Task: estimate the r2SCAN meta-GGA result for hexagonal TaMoTe<sub>4</sub> (P-6m2, hexagonal).
Answer: near-Fermi-level density of states (DOS, window half-width ≈ 0.2 eV) 0.474 states/eV per atom

Q: What does optB88-vdW give for TiAsCl (P3m1) (+1% biaxial strain in the (0001) plane)?
A: The atomic volume is 22.2 Å³/atom.

Q: What does DFT (PBE) give for a sheet of WMoSe4?
A: The calculated minimum direct band gap is 1.460 eV.

Q: What does DFT (PBEsol) give for AlGaMgO4 (R3m)?
A: The density is 4.246 g/cm³, the average nearest-neighbour interatomic distance is 1.928 Å, the cell parameter a is 3.146 Å, the unit cell dimension c is 25.32 Å and the average Al-site bond length (6 nearest neighbors) is 2.031 Å.